When Fe1 Mg1 Mn1 O6 Ta1 (R3) is calculated with Meep, on r2SCAN+U with the gap of HSE06, the wire-grid extinction ratio at 365 nm is 1.9 dB and the wire-grid transmittance at 365 nm is 90 %.

When HgIn4Te3 (P2/c) (gap: HSE06, wavelength: 365, period: 100, width: 30, height: 150) is calculated with an index that was given by hand (remark: with an index that was given by hand), the wire-grid extinction ratio at 365 nm is 29.0 dB, the wire-grid transmittance at 365 nm is 67 %, the film's refractive index n at 365 nm is 2.27 and the film's extinction coefficient k at 365 nm is 2.86.

When LaPd4Sb2 (P42/mnm) is calculated with Meep, on r2SCAN, the wire-grid extinction ratio at 365 nm is 21.5 dB and the wire-grid transmittance at 365 nm is 65 %.

We ran Meep, on r2SCAN+U with the gap of HSE06 on Li4 Nb2 Ni3 O16 Ti3 (Cm) and found that its wire-grid extinction ratio at 365 nm is 0.3 dB and its wire-grid transmittance at 365 nm is 96 %.

When ScOsB₂ (scandium osmium boride) (Pnma) is calculated with Meep, on r2SCAN, the wire-grid extinction ratio at 365 nm is 33.5 dB and the wire-grid transmittance at 365 nm is 64 %.

We ran Meep, on r2SCAN+rVV10 on intermetallic CaRh₆Sn₄ (P6̄m2) and found that its wire-grid extinction ratio at 365 nm is 23.2 dB and its wire-grid transmittance at 365 nm is 65 %.

When LuY₃N₄ (lutetium yttrium nitride) (Cmmm) is calculated with Meep, on r2SCAN with the gap of HSE06, the wire-grid extinction ratio at 365 nm is 11.6 dB and the wire-grid transmittance at 365 nm is 75 %.

We ran Meep, on r2SCAN on intermetallic V₃Mn₂Ru (P4/mmm) and found that its wire-grid extinction ratio at 365 nm is 44.2 dB and its wire-grid transmittance at 365 nm is 62 %.

We ran Meep, on PBEsol on Hf3Co2In3 (P-62m) (gap: HSE06, wavelength: 365, period: 100, width: 30, height: 150) and found that its wire-grid extinction ratio at 365 nm is 33.6 dB and its wire-grid transmittance at 365 nm is 66 %.

We ran Meep, on r2SCAN on Sm₄SnS₂ (samarium tin sulfide) (Cmcm) and found that its wire-grid extinction ratio at 365 nm is 19.3 dB and its wire-grid transmittance at 365 nm is 64 %.

When half-Heusler MgPdSb is calculated with Meep, on r2SCAN, the wire-grid extinction ratio at 365 nm is 37.7 dB and the wire-grid transmittance at 365 nm is 62 %.

When HfPd15Sn4 (P4/mmm) is calculated with Meep, on r2SCAN+rVV10, the wire-grid extinction ratio at 365 nm is 25.8 dB and the wire-grid transmittance at 365 nm is 67 %.

When VSe₂ (vanadium selenide) (P6̄m2) (gap: own, wavelength: 365, period: 100, width: 30, height: 150) is calculated with Meep, on r2SCAN+rVV10, the wire-grid extinction ratio at 365 nm is 41.3 dB and the wire-grid transmittance at 365 nm is 61 %.

When BiNiO₃ (bismuth nickel oxide) (P1̄) is calculated with Meep, on r2SCAN+U with the gap of HSE06, the wire-grid extinction ratio at 365 nm is 7.5 dB and the wire-grid transmittance at 365 nm is 79 %.

We ran Meep, on r2SCAN on NpNi4Pt (F-43m) and found that its wire-grid extinction ratio at 365 nm is 27.4 dB and its wire-grid transmittance at 365 nm is 66 %.

We ran Meep, on r2SCAN on half-Heusler TiNiSb and found that its wire-grid extinction ratio at 365 nm is 34.5 dB and its wire-grid transmittance at 365 nm is 64 %.